A C atom (in a molecule with no bond to the surface; bonded to 3 H and C; 2.9 Å above the adsorbate-free surface's top heavy atom) of intact adsorbed (3-aminopropyl)triethoxysilane on amorphous SiO2 bearing 4.1 OH groups per square nanometer (at a coverage of 0.69/nm²) was studied in PBEsol ΔSCF on r²SCAN+rVV10 geometries (remark: not checked against measurements; one small patch, and a learned potential made the glass; the surface is metastable, as it has a lower form), where its core-level C 1s binding-energy shift (relative to C bonded to 3 H and C in gaseous APTES) equals 0.80 eV. A C atom (bonded to O and Co) of intact adsorbed CoCp(CO)2 on bare (-111) surface of monoclinic HfO2 (at a coverage of 0.76/nm²) was studied in HSE06 ΔSCF on r²SCAN+rVV10 geometries (remark: not checked against measurements; less sure, as electrons probably drifted into a level that the hole pulls down), where its core-level C 1s binding-energy shift (relative to C bonded to O and Co in gaseous CoCp(CO)2) equals -1.31 eV. Within PBEsol ΔSCF on r²SCAN+rVV10 geometries, a C atom (bonded to H and 2 C; 2.4 Å above the adsorbate-free surface's top heavy atom; one of 2 alike) of intact adsorbed pyridine on hydroxylated α-Al2O3(1-102), with 4.1 terminal OH and 4.1 bridging OH per nm² (coverage 0.82 per nm²) (remark: not checked against measurements) is found to have a core-level C 1s binding-energy shift (relative to C bonded to H and 2 C in gaseous pyridine, the lower in binding energy of 2 such) of -0.69 eV.